DFT results

When trigonal PaTaVO₆ (space group No. 163) is calculated with r2SCAN+U, the formation energy per atom is -3.2 eV per atom. We ran r2SCAN+U on monoclinic Ca₂CrTaO₆ (space group No. 14) and found that its formation energy per atom is -3.2 eV per atom.